Calculated properties

- C₆H₈ClNO (space group P2₁/c): r²SCAN+rVV10 mean Bader charge (C) 0.25 e, mean Bader charge (H) 0.23 e, mean Bader charge (O) -1.19 e, mean Bader charge (N) -1.38 e, mean Bader charge (Cl) -0.77 e
- Y₃InSe (space group Pnma): r²SCAN+rVV10 mean Bader charge (Y) 1.32 e, mean Bader charge (In) -2.22 e, mean Bader charge (Se) -1.75 e
- Ta₂NbSe₂S₄ (space group Cm): r²SCAN+rVV10 mean Bader charge (Ta) 1.81 e, mean Bader charge (Nb) 1.63 e, mean Bader charge (Se) -0.75 e, mean Bader charge (S) -0.94 e
- NH4CuPO4·H2O (space group Pmn21): r²SCAN+U+rVV10 mean Bader charge (N) -1.22 e, mean Bader charge (H) 0.55 e, mean Bader charge (Cu) 1.34 e, mean Bader charge (P) 3.86 e, mean Bader charge (O) -1.46 e
- SrSn4Se5 (space group Immm): r²SCAN+rVV10 mean Bader charge (Sr) 1.48 e, mean Bader charge (Sn) 0.92 e, mean Bader charge (Se) -1.03 e
- Rh₄PdZn₅ (space group P4/mmm): r2SCAN mean Bader charge (Rh) -0.48 e, mean Bader charge (Pd) -0.43 e, mean Bader charge (Zn) 0.47 e
- C₁₄H₂₀N₂S₂ (space group P2₁/c): r²SCAN+rVV10 mean Bader charge (C) 0.12 e, mean Bader charge (H) 0.02 e, mean Bader charge (N) -1.27 e, mean Bader charge (S) 0.29 e
- Y₆MgZn₂ (space group Immm): r2SCAN mean Bader charge (Y) 0.94 e, mean Bader charge (Mg) -1.66 e, mean Bader charge (Zn) -1.99 e
- ThPuBr₅ (space group P2₁/m): r²SCAN+rVV10 mean Bader charge (Th) 1.99 e, mean Bader charge (Pu) 1.48 e, mean Bader charge (Br) -0.69 e
- La2Ir4CuSi3 (space group P-4m2): r2SCAN mean Bader charge (La) 1.63 e, mean Bader charge (Ir) -1.47 e, mean Bader charge (Cu) 0.11 e, mean Bader charge (Si) 0.84 e
- RbPdSe (space group C2/m): r²SCAN+rVV10 mean Bader charge (Rb) 0.78 e, mean Bader charge (Pd) -0.10 e, mean Bader charge (Se) -0.69 e
- SrPTe₃ (space group P2₁/c): r²SCAN+rVV10 mean Bader charge (Sr) 1.50 e, mean Bader charge (P) -0.18 e, mean Bader charge (Te) -0.44 e
- NbO(PO4) (space group Cc): r2SCAN mean Bader charge (Nb) 2.95 e, mean Bader charge (P) 3.91 e, mean Bader charge (O) -1.37 e
- Y4NiPt3 (space group Pmm2): r2SCAN mean Bader charge (Y) 1.69 e, mean Bader charge (Ni) -1.26 e, mean Bader charge (Pt) -1.84 e
- Ag₂CdIBr₃ (space group P1): r²SCAN+rVV10 mean Bader charge (Ag) 0.44 e, mean Bader charge (Cd) 0.97 e, mean Bader charge (I) -0.33 e, mean Bader charge (Br) -0.50 e
- Li₂MnNpS₄ (space group P2/m): r2SCAN mean Bader charge (Li) 0.91 e, mean Bader charge (Mn) 1.29 e, mean Bader charge (Np) 2.02 e, mean Bader charge (S) -1.28 e